C_Si–H complex near the interface between SiO2 and the polar faces of 4H-SiC, depth 3.8 Å in the 4H-SiC, SiO2 on C-face (000-1), interface 2 by HSE06 (remark: one site in one model; the passivant doesn't stay bonded at the defect; not checked against measurements) => binding energy (positive if bound) relative to interstitial H 7.0 Å into the 4H-SiC (Fermi level at the VBM of 4H-SiC) 1.63 eV, binding energy (positive if bound) relative to interstitial H 7.0 Å into the 4H-SiC (Fermi level at mid-gap of 4H-SiC) 1.77 eV